N diffusion along the Σ5 (210)[001] symmetric tilt grain boundary in bcc W by RPBE (remark: the same calculation in r2SCAN missed its lab check) → energy difference between substitutional N and the most stable state of N there 0.87 eV, relative energy of interstitial N, referenced to the most stable N state there 0.00 eV